crystal; symmetry; system; theory; remark; average electron effective mass [m₀]; observed
4H-carborundum; -; under biaxial strain of -1.6% in the (0001) plane; GGA-PBEsol; -; 0.34; unstrained SiC (4H, P63mc): electron mass = 0.36 m_e (conductivity)
lead monoselenide; -; two-dimensional crystal, +1% in-plane uniaxial strain perpendicular to the shortest lattice vector, other dimensions fixed; LDA; -; 0.12; -
Mg6ZnO7; C2/m; +0.5% biaxial strain in the (100) plane; GGA-PBEsol; -; 0.33; -
Cs₂TeBr₃I₃; R3m; -; GGA-PBE; doubtful; 0.34; -